First-principles data

HSE06 hybrid DFT gives AuAgLa₆O₁₂ [C2/m, monoclinic] (-3% isotropic strain within the (001) plane) a calculated Eg (direct) of 2.717 eV and an average in-plane normal stress (+ tensile, − compressive) of -8.394 GPa. HSE06+D3 predicts that bromoform (CHBr3) [P63] (at 3 GPa) has a calculated Eg (direct) of 4.928 eV. DFT (PBEsol) predicts that CuLi₄Br₅ [R3m, rhombohedral] (+2% strain along [112̄0], no Poisson relaxation) has a calculated Eg (direct) of 1.532 eV. TASK gives ScSb₃Se₄TeS [Pm, monoclinic] a calculated Eg (direct) of 1.169 eV. r2SCAN meta-GGA gives KTlCdSnTe4 [I222] a calculated Eg (direct) of 1.499 eV. HISS gives CsScSe₂ [R3̄m, rhombohedral] a calculated Eg (direct) of 3.379 eV. DFT (PBEsol) gives Ta₂CdO₆ [C2/m, monoclinic] a calculated Eg (direct) of 3.747 eV. HISS gives high-temperature WLa₂O₆ (-0.75% isotropic strain within the (001) plane) a calculated Eg (direct) of 5.096 eV and a hole effective mass (harmonic mean over directions) of 2.474 m0. HSE06@PBE gives ZrSnS2Se2 [P3m1] (+1.2% biaxial strain in the (0001) plane) a calculated Eg (direct) of 2.160 eV. HSE06 hybrid DFT predicts that Pb2Cd6Se4Te3S [Fmm2] has a calculated Eg (direct) of 1.629 eV. GW (G₀W₀@HSE06) gives C₃H₅N₉ [P1̄, triclinic] ((001) plane strained biaxially by +3%, remaining dimensions unchanged) a calculated Eg (direct) of 7.154 eV. HSE12s gives fluorite-type SnO₂ a calculated Eg (direct) of 3.666 eV. Experiment gives SnO2 (P42/mnm) a band gap of 3.5 eV (approximate). rev-vdW-DF2 predicts that Sr₂SbI [R3̄m, rhombohedral] has a calculated Eg (direct) of 1.363 eV. HSE06 hybrid DFT gives Ge₅SSe₂Te₂ [R3̄m, rhombohedral] (under 4 GPa) (remark: doubtful: the k-points may have missed a band edge, or a crossing of bands) a calculated Eg (direct) of 0.262 eV. DFT (PBEsol) predicts that SiC [P3m1, trigonal] (ε_[11̄00] = +1%, uniaxial) has a calculated Eg (direct) of 2.703 eV. Experimentally, unstrained SiC (3C, F-43m) has a smallest direct gap of 6.0 eV (298 K). r2SCAN meta-GGA gives Si₃As₄ [P4̄3m, cubic] (-4.5% strain along [111], no Poisson relaxation) a calculated Eg (direct) of 0.437 eV.